{"compound": "Zn13Rh", "space_group": "C2/m", "method": "r²SCAN", "energy width ΔE of the hyperbolic window [eV]": 0.00, "mean interband ε″ (800–2500 nm)": 40}
{"compound": "InPt5Pd2", "space_group": "Pbam", "method": "r²SCAN", "energy width ΔE of the hyperbolic window [eV]": 0.00, "mean interband ε″ (800–2500 nm)": 68}